With DFT-LDA, we obtain for the (100) surface plane of KAuSe in Cmcm, No. 63 (9.7 Å film) (remark: doubtful: it includes the strain energy of another functional's geometry) a surface energy of 0.25 J/m².
Calculations on a Nb atom occupying a Ti lattice site in Cs2Ag2TiS4 in P42/mcm, No. 132 (1 in 4) with SCAN+rVV10 (remark: doubtful: it includes the strain energy of another functional's geometry) yield a substitution energy of 2.19 eV.
Calculations on the (100) surface plane of InAl2P2Sb in Imm2, No. 44 (12.3 Å film) with HSE yield a calculated smallest direct gap of 1.671 eV.
Calculations on a Cl atom occupying a Br lattice site in CsScMnBr6 in P312, No. 149 (5.56% Cl) with MS0 yield a calculated widest gap near the Fermi level of 2.982 eV and a calculated gap between filled and empty levels of 2.982 eV.
With HSE, we obtain for Zn4Ge4Te3Se in P3m1, No. 156 (remark: doubtful: it includes the strain energy of another functional's geometry) a formation energy of 0.09 eV per atom.
With r²SCAN, we obtain for the (001) surface plane of Ca2Ni in Cmcm, No. 63 (6.0 Å film) a density of states within about 0.2 eV of the Fermi level of 0.601 states/eV per atom.
Calculations on Ba2IrAgN in P4/mmm with HSE03 yield a density of states within about 0.4 eV of the Fermi level of 0.355 states/eV per atom.
Calculations on a Ta atom occupying a Ni lattice site (site 1 of 2) in alpha-NiMoO4 (1 in 4) with PBEsol+DMFT yield a largest lasting moment of a d shell in the paramagnet of 1.856 μB and a largest instantaneous moment of a d shell of 1.909 μB.
Calculations on a neutral vacant Si site in ordered RuGe0.5Si0.5 in Fm-3m, No. 225 (32-atom cell) with HSE yield a density of states within about 0.4 eV of the Fermi level of 0.210 states/eV per atom.
Calculations on a neutral vacant La site in LaTiO3 in P-1, No. 2 (30-atom cell) with rev-vdW-DF2 (remark: doubtful: the average over energy may be far from the value at the Fermi level itself, and can even change the other way) yield a density of states within about 0.4 eV of the Fermi level of 0.168 states/eV per atom.
With r²SCAN, we obtain for an atomically thin sheet of SnGeSTe in Pm, No. 6 (2 layers) (remark: doubtful) an ionization potential of 5.06 eV.
With GGA-PBEsol, we obtain for a neutral Mn vacancy in Ag2MnGeS4 in I-4 (32-atom cell) (remark: doubtful: the moment doesn't fit the electron count, so bands are partly filled on this k-mesh) a net spin moment of the cell of 3.776 μB and a largest spin moment on one atom of 3.860 μB.
With r²SCAN, we obtain for a neutral native Pd interstitial in Cs2IrPdO6 in P-3m1, No. 164 (30-atom cell) (remark: not the ground state) a largest shift of a host atom of 0.674 Å.
With DFT-LDA, we obtain for a neutral vacant Ge site (next to 3 Ge and 1 Si) in ordered Si0.5Ge0.5 in Imm2, No. 44 (32-atom cell, Ge-rich) a formation energy of 2.77 eV.
Calculations on a neutral Hf-on-Cu antisite defect in Hf4CuZn3 in P4/mmm, No. 123 (32-atom cell) with r²SCAN yield a mean outward shift of the defect site's first shell of neighbours of 0.063 Å and a largest shift of a host atom of 0.121 Å.
Calculations on a neutral Rb vacancy (6-fold site) in Rb4PbBr6 in R-3c (44-atom cell) with r²SCAN yield a mean outward shift of the defect site's first shell of neighbours of 0.055 Å and a largest shift of a host atom of 0.131 Å.
With GGA-PBEsol, we obtain for the (110) surface plane of Ca4AuSnN2 in Amm2, No. 38 (5.7 Å film) an electron affinity of 2.52 eV.
Calculations on Hf3RhCu2 in P4/mmm, No. 123 with r²SCAN yield a lattice constant a of 3.271 Å, a lattice constant c of 9.461 Å, a density of 12.56 g/cm³, a mean distance to the nearest neighbour of 2.794 Å and a shortest distance between two atoms of 2.783 Å.
With GGA-PBEsol, we obtain for Sc5Pt4Sn in P4/mmm, No. 123 a bulk modulus of 121 GPa.
With DFT-LDA, we obtain for the (001) surface plane of RhSb in Pnma, No. 62 (12.6 Å film) (remark: doubtful: it includes the strain energy of another functional's geometry) a surface energy of 1.28 J/m².
Calculations on Mn2B in I4/mcm, No. 140 with SOGGA yield a density of states within about 0.4 eV of the Fermi level of 0.959 states/eV per atom.
Calculations on a neutral Se-on-Ge antisite defect in Y6Ge2As3Se in P-1, No. 2 (36-atom cell) with HSE yield a density of states within about 0.4 eV of the Fermi level of 0.187 states/eV per atom.
With rVV10, we obtain for a sheet of TaMo4S10 in Cm (2 layers) a work function of 5.94 eV.
With mBEEF, we obtain for the (110) surface plane of Zn2PAt in I-42d, No. 122 (6.3 Å film) (remark: doubtful: it includes the strain energy of another functional's geometry) a surface energy of 0.36 J/m².